Computed values

Task: estimate the DFT-PBE result for a two-dimensional (2D) nanosheet of Sn2Ge2Te3Se.
Answer: enthalpy of mixing from the two-dimensional end members SnGeSe2 and SnGeTe2 of the same structure type 15.03 meV per atom

Task: estimate the DFT-HSE06 result for a sheet of SnGeTeSe (remark: doubtful: it includes the strain energy of another functional's geometry).
Answer: enthalpy of mixing from the two-dimensional end members SnGeSe2 and SnGeTe2 of the same structure type 13.13 meV per atom

Task: estimate the DFT-r2SCAN result for a sheet of Sn2Ge2TeSe3 (remark: doubtful: it includes the strain energy of another functional's geometry).
Answer: enthalpy of mixing from the two-dimensional end members SnGeSe2 and SnGeTe2 of the same structure type 25.26 meV per atom